{"formula": "Cd3Be3SSe5", "sg": "P3m1, #156", "case": "(0001) plane strained biaxially by -1.5%", "xc": "PBE", "hole conductivity effective mass (directional harmonic mean) [mₑ]": 0.399, "energy relative to the unstrained structure [meV per atom]": 3.196, "direction-averaged in-plane stress σip (positive for tension) [GPa]": -1.547}
{"formula": "Ga4PAs3", "sg": "Pm", "xc": "PBE+D3(BJ)", "formation energy [eV atom⁻¹]": -0.33}
{"formula": "Ta5W2C7", "sg": "R-3m, #166", "case": "+2% uniaxial deformation along [1-100], cell otherwise fixed", "xc": "r²SCAN", "electronic DOS in a window of about ±0.4 eV centered on the Fermi energy [states/eV per atom]": 0.351, "energy relative to the unstrained structure [meV per atom]": 7.621, "applied uniaxial stress (σ > 0 for tension) [GPa]": 10.89}
{"formula": "cesium tetrachlorochromate(II) (Cs2CrCl4)", "sg": "I4/mmm, #139", "case": "(001) plane strained biaxially by +2%", "xc": "PBE", "remark": "doubtful: it includes the strain energy of another functional's geometry", "energy relative to the unstrained structure [meV per atom]": -6.463}